Simulation summary

Formula  Space group  Case  Theory  Remark  Result
triclinic Li6CuB4O10  P1  -  r2SCAN  -  largest spin moment on one atom 0.650 μB
KFeCl4  P21/c  (001) surface, 14.6 Å film  r2SCAN+rVV10  doubtful: it includes the strain energy of another functional's geometry  surface energy 0.1 J/m²
trigonal Co<sub>6</sub>Pd  No. 164  -  MACE-MPA-0 (machine-learned potential)  -  energy of formation 0.1 eV per atom
CoTeMoO<sub>6</sub>  -  nanosheet  PBEsol+U  -  largest spin moment on one atom 2.739 μB
tetragonal NbPd<sub>14</sub>Zn  No. 123  -  HISS  doubtful: the average over energy may be far from the value at the Fermi level itself, and can even change the other way  density of states within about 0.4 eV of the Fermi level 0.501 states/eV per atom
MgHf3N4  Pm-3m  neutral Mg vacancy, 32-atom cell  SCAN  doubtful  density of states within about 0.4 eV of the Fermi level 0.123 states/eV per atom
Ti3VTe6  R-3  Zr substituting for Ti (6-fold site), 1 in 12  PBEsol  -  density of states within about 0.4 eV of the Fermi level 0.711 states/eV per atom; spin polarisation near the Fermi level 11.93 %; net spin moment of the cell 7.109 μB; largest spin moment on one atom 1.746 μB
tetragonal Fe<sub>7</sub>Ir  No. 139  (100) surface, 8.0 Å thick film  HSE06  doubtful  spin polarisation near the Fermi level -34.94 %
4H(b)-tantalum(IV) selenide  -  P atom occupying a Se lattice site (site 1 of 2), 1 out of 24  r2SCAN  -  density of states within about 0.4 eV of the Fermi level 0.520 states/eV per atom
monoclinic MgCdSSe  No. 8  (010) surface, 6.3 Å thick film  PBEsol  -  electron affinity 3.7 eV
tetragonal SrLaRu<sub>2</sub>Ge<sub>2</sub>  No. 99  neutral Ru-on-La antisite defect, 24-atom host supercell  HSE06  -  density of states within about 0.4 eV of the Fermi level 0.515 states/eV per atom
monoclinic Mg<sub>3</sub>La<sub>2</sub>Pd<sub>2</sub>  No. 12  -  HSE06  -  density of states within about 0.2 eV of the Fermi level 0.490 states/eV per atom
monoclinic Cs<sub>2</sub>K<sub>2</sub>OsO<sub>4</sub>  No. 12  -  HSE06  -  volume 22 Å³ per atom
hexagonal CrIr<sub>2</sub>  No. 189  -  optPBE-vdW  -  density of states within about 0.4 eV of the Fermi level 0.978 states/eV per atom
orthorhombic RuAl<sub>6</sub>  No. 63  Mg atom occupying a Ru lattice site, 1 out of 4  r2SCAN  -  substitution energy 4.4 eV
tetragonal Co<sub>4</sub>PdAl<sub>5</sub>  No. 123  -  BEEF-vdW  -  theoretical band gap 0.0 eV